Computed values

| formula | system | theory | remark | result |
|---|---|---|---|---|
| Sn at the Σ11 (113)[11̄0] symmetric tilt grain boundary of fcc Rh | on the Rh site under the strongest compression, 1 solute/0.84 nm² | DFT (r2SCAN) | this method missed its lab check | segregation energy relative to a substitutional site in bulk Rh (negative = favorable segregation) 0.05 eV |
| W segregant at the N-terminated Rh(111)/TiN(111) coincidence interface | solute coverage 1 atom per 1.00 nm², 16:13 coincidence cell, 13.9° rotation, TiN strained -0.4% and -0.4% | DFT-PBEsol | not checked against measurements; an idealized interface, with no sites tried inside the TiN | E_seg,min (from a bulk Rh substitutional site, negative if bound) -0.32 eV |